Computed values

Compound & Space group & Case & Method & Remark & Result \\
\hline
amorphous HfO$_{2}$ surface at a coverage of 6.7 OH per nm² & - & Cl atom (bonded to Mo; accepting an H bond from O) of intact adsorbed MoO2Cl2, areal coverage of 0.84 per square nanometer & HSE06 ΔSCF on r2SCAN+rVV10 geometries & its lab check passed, but had no case like this; one small patch, and a learned potential made the glass & core-level Cl 2p3/2 binding energy (from the vacuum level of the adsorbate-free surface, calibrated to one measured line) 203.22 eV \\
aqueous conversion of [Zr(CO3)(OH)2(H2O)3] (pentagonal bipyramidal, singlet, ligand bound by 2 O) to [Zr(HCO3)(OH)3(H2O)2] (octahedral, singlet, ligand bound by 1 O, protonated at O) & - & balanced by liquid water; ligand, in any protonation state: carbonate & LC-ωPBE-D3(BJ)/SMD//B3LYP-D4 with no outer waters & not checked against measurements & standard Gibbs energy change at 25 °C 2.0 kJ/mol \\
unsupported 5-cation-layer Hf$_{0.5}$Zr$_{0.5}$O$_{2}$ (101) slab cleaved from the tetragonal P42/nmc phase & - & hkl for a 3.6 × 3.6 × 5.2 Å cell, Hf/Zr planes alternating, +4 O (peroxide) per face per 45 Å² & r2SCAN+rVV10 & not checked against measurements; it may have no barrier to the lower form; only metastable & polar displacement of the cations relative to the anions in the film's middle (in-plane magnitude) 0.068 Å; polar displacement of the cations relative to the anions in the film's middle (out-of-plane magnitude) 0.013 Å \\
Ga-Zn-O in the amorphous phase (Ga:Zn at. ratio 1:1) & - & Zn atom (bonded to 4 O; 3.69 Å from the defect) at an O vacancy holding one H (charge +1; as H on metal; the missing O was bonded to 2 Ga and 2 Zn; nearest metals Zn at 1.6 Å, Zn at 1.9 Å, Ga at 3.1 Å, Zn at 3.1 Å and Ga at 3.2 Å) & LAK on r2SCAN geometries & such values missed their lab check; a learned potential made the glass; includes a lasting rearrangement of the glass & quadrupole coupling C_Q of ⁶⁷Zn -16.1 MHz \\
clean molybdenum (110) surface & - & reaction [C4H9S]* + Hf(NMe2)4 → NMe2* + [C4H9S]Hf(NMe2)3 (Hf(NMe2)4 = tetrakis(dimethylamido)hafnium) at a full inhibitor layer of butanethiol (bound by BuSH → C4H9S* + ½ H2; 5.9 per nm²), 1.54 nm² supercell, gas pressure 10 Pa & transition-state theory on optB88-vdW//r2SCAN+rVV10 & not checked against measurements; an inhibitor lifts off the surface, over an unknown barrier; from a constrained structure, not a true saddle; the final products' energy is unknown; with estimated vibrations & log10 of the net rate per site in s⁻¹, ignoring competing reactions (150 °C) -75.5; log10 of the net rate per site in s⁻¹, ignoring competing reactions (250 °C) -62.3; log10 of the net rate per site in s⁻¹, ignoring competing reactions (350 °C) -53.2 \\
the aqueous equilibrium [Fe(H2O)6]³⁺ + C2H4NO2⁻ ⇌ [Fe(C2H5NO2)(OH)(H2O)4]²⁺ + H2O & - & ligand, in any protonation state: glycinate & ωB97M-V/SMD//B3LYP-D4 with 12 explicit outer waters & this method missed its lab check; the method's mean absolute error on like measurements is 1.8 log units & log10 of the binding constant at 25 °C 9.8; standard Gibbs energy of reaction at 25 °C -55.9 kJ/mol \\
gas-phase reaction B(nPr)3 → BH(nPr)2 + propene & - & - & transition-state theory on PBE0-D3(BJ)//ωB97M-V & not checked against measurements; the saddle lies below the separated products & log10 of the high-pressure rate constant in s⁻¹ (200 °C) -0.5; log10 of the high-pressure rate constant in s⁻¹ (300 °C) 1.9; log10 of the high-pressure rate constant in s⁻¹ (400 °C) 3.5 \\
monoclinic (P21/c) Hf0.5Zr0.5O2 with Al on 6.25% of the cation sites, Sc on 6.25% of the cation sites and compensating vacancies on 3.12% of the O sites & - & stress-free, one quasi-random Hf14Zr14Al2Sc2O62 cell & r2SCAN+rVV10 & not checked against measurements & mean optical permittivity 4.60 \\
AlBrI(ads) → AlBr(ads) + I(ads) on Al-terminated Al$_{3}$Ta(110) & - & - & harmonic transition-state theory on rev-vdW-DF2 & this method missed its lab check on barriers & log10 of the forward rate constant in s⁻¹ (200 °C) 6.1; log10 of the forward rate constant in s⁻¹ (300 °C) 7.2; log10 of the forward rate constant in s⁻¹ (400 °C) 8.0 \\
Re$_{3}$P$_{4}$ & C2/m & structure optimized with r2SCAN, axes chosen so that a > c > b & LAK + Boltzmann transport with a constant mean free path & not checked against measurements & transverse orbital magnetoresistance Δρ/ρ (averaged over three axes, with field times mean free path at 100 T nm) 1.1 %; transverse orbital magnetoresistance Δρ/ρ (averaged over three axes, with field times mean free path at 1000 T nm) 31 %; longitudinal orbital magnetoresistance Δρ/ρ (averaged over three axes, with field times mean free path at 100 T nm) 0.78 %; longitudinal orbital magnetoresistance Δρ/ρ (averaged over three axes, with field times mean free path at 1000 T nm) 22 % \\
surface reaction CH$_{3}$CH$_{2}$CH$_{2}$C_ads → CH$_{3}$CH$_{2}$CHC_ads + H_ads on single-crystal Pt(111) & - & - & optB88-vdW//rev-vdW-DF2 & the same calculation in rev-vdW-DF2 missed its lab check & activation barrier from the adsorbed reactant 1.02 eV \\
water attack on cluster-modeled SiCN (Si(NH$_{2}$)$_{3}$-N(CH$_{3}$)$_{2}$) with Si-N bond rupture in aqueous solution & - & neat H₂O, associative path, 3 added explicit H₂O & ωB97M-V/C-PCM//B3LYP-D4 & this method missed its lab check; the change with temperature is unreliable; ωB97M-V's Si-N barriers are far below those from measured etch rates & log10 of the Eyring rate per bond in s⁻¹ (80 °C, in pure water) 1.8; log10 of the Eyring rate per bond in s⁻¹ (160 °C, in pure water) 2.4 \\